Computed values

Ru substituting for Al at the Σ3 (112)[1-10] symmetric tilt grain boundary in CsCl-type RuAl, 4.59 solute atoms per nm²
functional: PBEsol + Landauer transport
remark: the same calculation in r2SCAN missed its lab check on pure metals' clean boundaries; may not be converged
added area-specific resistance vs. the undoped boundary: 2.09 fΩ m²
ASR (area-specific resistance): 2.71 fΩ m²
1 − T̄ (T̄ = mean electron transmission probability): 78.8 %
area-normalized Landauer conductance: 0.2903 ×10¹⁵ S/m²

O at the (10-13)[1-210] symmetric tilt boundary in hexagonal close-packed Ru, interstitial, 4.5 solute atoms/nm²
functional: PBEsol + Landauer transport
remark: the same calculation in r2SCAN missed its lab check on pure metals' clean boundaries; may not be converged
added area-specific resistance vs. the undoped boundary: 0.266 fΩ m²
ASR (area-specific resistance): 0.586 fΩ m²
1 − T̄ (T̄ = mean electron transmission probability): 50.6 %
area-normalized Landauer conductance: 0.8639 ×10¹⁵ S/m²

Mo at the Σ11 (113)[1-10] STGB of Cu (fcc), substitutional solute on the Cu site, 4.72 atoms nm⁻²
functional: LDA + Landauer transport
remark: the same calculation in r2SCAN missed its lab check on pure metals' clean boundaries; what a magnetic solute adds depends strongly on the functional; the functionals differ on the solute's moment; may not be converged; its magnetic state is unsure
added area-specific resistance vs. the undoped boundary: 1.06 fΩ m²
ASR (area-specific resistance): 1.12 fΩ m²
1 − T̄ (T̄ = mean electron transmission probability): 56.1 %
area-normalized Landauer conductance: 0.4990 ×10¹⁵ S/m²

nickel occupying aluminum sites at a Σ7 (321)/[-111] symmetrical tilt boundary in NiAl with the CsCl structure, GB solute coverage = 1.09 atoms nm⁻²
functional: r2SCAN + Landauer transport
remark: this method missed its lab check on pure metals' clean boundaries; may not be converged; the boundary changed form in its last relaxation
added area-specific resistance vs. the undoped boundary: 0.037 fΩ m²
ASR (area-specific resistance): 0.776 fΩ m²
1 − T̄ (T̄ = mean electron transmission probability): 44.8 %
area-normalized Landauer conductance: 0.5767 ×10¹⁵ S/m²